According to HSE, a neutral As vacancy (site 2 of 2) in Al2AsSb (space group P3m1) (32-atom cell) (remark: doubtful) has a total magnetization of the cell of 0.500 μ_B and a largest single-site spin moment (m_max) of 0.038 μ_B. At the r2SCAN+rVV10 level, a Ta substitutional on W (TaW) in triclinic CuO4W (1 in 4) (remark: not the ground state) shows a total magnetization of the cell of 3 μ_B and a largest single-site spin moment (m_max) of 0.696 μ_B. According to MS1, a S substitutional on Cl (SCl) in AgCl6CoRb2 (space group No. 225) (1 in 24) (remark: doubtful: the run may have ended in a false, metastable or unconverged electronic or spin state) has a total magnetization of the cell of 9 μ_B and a largest single-site spin moment (m_max) of 2.299 μ_B. According to AK13, a Nb substitutional on Mg (NbMg) in chalcopyrite MgP2Si (space group No. 122) (1 in 10) has a total magnetization of the cell of 0.995 μ_B and a largest single-site spin moment (m_max) of 0.733 μ_B. According to r²SCAN, neutral Pt on the vanadium site (Pt_V) in a sheet of PtTe6V2 (27-atom cell) (remark: doubtful) has a total magnetization of the cell of 6.952 μ_B. According to GGA-PBEsol, a Sb substitutional on Zr (SbZr) in O4SiZr (space group No. 141) (1 in 8) has a total magnetization of the cell of 1 μ_B and a largest single-site spin moment (m_max) of 0.248 μ_B. According to GGA-PBEsol, a Se substitutional on N (SeN) in C6Cd2N6Ru (space group No. 162) (1 in 18) has a total magnetization of the cell of 1 μ_B and a largest single-site spin moment (m_max) of 0.343 μ_B. At the r²SCAN level, a Zn substitutional on Al (ZnAl) (4-fold site) in Al2Ca2O5 (space group No. 69) (1 in 8) (remark: doubtful: the moment doesn't fit the electron count, so bands are partly filled on this k-mesh) shows a total magnetization of the cell of 0.778 μ_B and a largest single-site spin moment (m_max) of 0.090 μ_B. According to r²SCAN, an O substitutional on F (O_F) (site 1 of 5) in F11Hf2NaV (space group No. 12) (1 in 22) has a total magnetization of the cell of 5 μ_B and a largest single-site spin moment (m_max) of 2.049 μ_B. According to r²SCAN, a neutral Li vacancy (site 2 of 2) in LiFeO3 (space group P1) (30-atom cell) (remark: not the ground state) has a total magnetization of the cell of 17 μ_B and a largest single-site spin moment (m_max) of 2.340 μ_B. According to r2SCAN+D3(BJ)-ATM, In3PSi3Te8 (space group No. 1) (middle pair) (remark: doubtful: the moment doesn't fit the electron count, so bands are partly filled on this k-mesh) has a total magnetization of the cell of 0.729 μ_B and a largest single-site spin moment (m_max) of 0.047 μ_B. At the r²SCAN level, Pt substituting for Ti in Tl2InTiCl6 (space group R-3) (1 in 4) (remark: doubtful) shows a total magnetization of the cell of 4 μ_B. At the DFT-LDA level, a Pb substitutional on In (PbIn) in a sheet of InSbSe3 (25% Pb) (remark: doubtful: the moment doesn't fit the electron count, so bands are partly filled on this k-mesh) shows a total magnetization of the cell of 0.735 μ_B and a largest single-site spin moment (m_max) of 0.112 μ_B. At the GGA-PBEsol level, a neutral Zn vacancy (site 1 of 2) in HgZn4Te5 (space group I-4m2) (30-atom cell) (remark: doubtful) shows a total magnetization of the cell of 0.304 μ_B and a largest single-site spin moment (m_max) of 0.027 μ_B. At the GGA-PBEsol level, Gd substituting for La in LaO2 (space group Immm) (1 in 10) shows a total magnetization of the cell of 7 μ_B and a largest single-site spin moment (m_max) of 6.845 μ_B. At the r²SCAN level, a Si substitutional on As (SiAs) in As2BaLi4 (space group No. 166) (1 in 14) (remark: doubtful: the moment doesn't fit the electron count, so bands are partly filled on this k-mesh) shows a total magnetization of the cell of 0.854 μ_B and a largest single-site spin moment (m_max) of 0.227 μ_B. At the r²SCAN level, a neutral Sc vacancy (VSc) (site 1 of 2) in AlN3ScY (space group No. 156) (48-atom cell) (remark: doubtful: the moment doesn't fit the electron count, so bands are partly filled on this k-mesh) shows a total magnetization of the cell of 2.831 μ_B and a largest single-site spin moment (m_max) of 0.312 μ_B. According to r2SCAN+D3(BJ)-ATM, Sn substituting for As in In2Al2P3As (space group Cm) (1 in 4) (remark: doubtful: the moment doesn't fit the electron count, so bands are partly filled on this k-mesh) has a total magnetization of the cell of 0.631 μ_B and a largest single-site spin moment (m_max) of 0.097 μ_B. At the WC level, a neutral P vacancy (VP) (site 1 of 4) in Ga5InP6 (space group No. 25) (24-atom cell) (remark: doubtful) shows a total magnetization of the cell of 0.198 μ_B and a largest single-site spin moment (m_max) of 0.035 μ_B. At the r²SCAN level, Gd substituting for Ta in double perovskite Sr2AlTaO6 (space group Fm-3m) (1 in 4) shows a total magnetization of the cell of 5 μ_B and a largest single-site spin moment (m_max) of 6.548 μ_B. According to GGA-PBEsol, neutral Te on the Cr site (TeCr) in Cr2SnTe4 (space group No. 141) (28-atom cell) (remark: doubtful: the moment doesn't fit the electron count, so bands are partly filled on this k-mesh) has a total magnetization of the cell of 21.11 μ_B and a largest single-site spin moment (m_max) of 3.211 μ_B. According to GGA-PBEsol, a neutral F vacancy (VF) (site 3 of 3) in F8Mn3Zn (space group No. 21) (36-atom cell) (remark: not the ground state) has a total magnetization of the cell of 44 μ_B and a largest single-site spin moment (m_max) of 4.372 μ_B. At the r2SCAN+D3(BJ) level, a Zn substitutional on Sb (ZnSb) in a sheet of BO3Sb (1 in 6) shows a total magnetization of the cell of 1 μ_B and a largest single-site spin moment (m_max) of 0.172 μ_B. At the r2SCAN-L level, a Br substitutional on F (BrF) in elpasolite-type F6FeK2Li (1 in 24) shows a total magnetization of the cell of 20 μ_B and a largest single-site spin moment (m_max) of 4.136 μ_B. According to r²SCAN, a Fe substitutional on Cu (FeCu) in hexagonal delafossite CuO2Sc (1 in 8) has a total magnetization of the cell of 3 μ_B and a largest single-site spin moment (m_max) of 2.800 μ_B. According to PBEsol+SOC, V substituting for Sn in Cu2CoSnSe4 (space group I-42m) (1 in 4) (remark: doubtful: the moment doesn't fit the electron count, so bands are partly filled on this k-mesh) has a total magnetization of the cell of 1.243 μ_B, a largest single-site spin moment (m_max) of 2.005 μ_B and a largest orbital moment magnitude on any atom of 0.179 μ_B. At the GGA-PBEsol level, a Sb substitutional on Si (SbSi) in beta-N4Si3 (space group No. 176) (1 in 12) (remark: doubtful) shows a total magnetization of the cell of 0.499 μ_B and a largest single-site spin moment (m_max) of 0.108 μ_B. According to AM05, a neutral Al vacancy (site 3 of 4) in InGa2Al5N8 (space group Pmm2) (32-atom cell) (remark: doubtful) has a total magnetization of the cell of 0.440 μ_B and a largest single-site spin moment (m_max) of 0.047 μ_B. At the AM05 level, a Pd substitutional on Zn (PdZn) in monoclinic O4WZn (1 in 4) shows a total magnetization of the cell of 1.999 μ_B and a largest single-site spin moment (m_max) of 1.180 μ_B. At the GAM level, a neutral Na vacancy (4-fold site) in Na2HOBr (space group P21/m) (30-atom cell) (remark: doubtful: the moment doesn't fit the electron count, so bands are partly filled on this k-mesh) shows a total magnetization of the cell of 0.667 μ_B and a largest single-site spin moment (m_max) of 0.186 μ_B. At the GGA-PBEsol level, a F substitutional on O (FO) (3-fold site) in grattarolaite (Fe3O7P) (space group No. 160) (14.3% F) (remark: not the ground state) shows a total magnetization of the cell of 14 μ_B and a largest single-site spin moment (m_max) of 3.551 μ_B. According to GGA-PBEsol, a Ni substitutional on Zn (NiZn) in hexagonal O3TiZn (12.5% Ni) has a total magnetization of the cell of 2 μ_B and a largest single-site spin moment (m_max) of 1.520 μ_B.